Task: estimate the r2SCAN+rVV10 result for the radium indium antimonide RaInSb (Pnma).
Answer: real part of the dielectric function at 633 nm 12 and imaginary dielectric function ε2(633 nm) 16